- NiAgIn3 (P3m1), (11-20) surface, 4.6 Å film: PBE mean distance to the nearest neighbour 2.716 Å, distance between the film's outermost nuclei 2.762 Å, shortest distance between two atoms 2.671 Å
- face-centered cubic cobalt, (001) slab, d_slab = 7.0 Å: PBE work function 4.57 eV [observed: Co (fcc, Fm-3m): work function 5 eV]